Computed values

crystal & symmetry & system & measured & theory & result \\
\hline
Mg3H4O5 & P-3m1 & - & - & HSE06@PBE & computed energy gap 5.7 eV \\
rock-salt lanthanum monoselenide & - & - & band gap = 0 eV (NaCl type, a metal, no gap) & PW91 & computed energy gap 0.0 eV \\
Cd5STe4 & No. 160 & - & - & DFT (r2SCAN) & hole effective mass m_h* harmonically averaged over directions 0.224 m_e \\
BiSb3S6 & - & 2D slab & - & DFT (PBE) & avg. NN distance r_NN 2.517 Å; cell parameter a 3.866 Å; average S-site bond length (first coordination sphere) 2.584 Å \\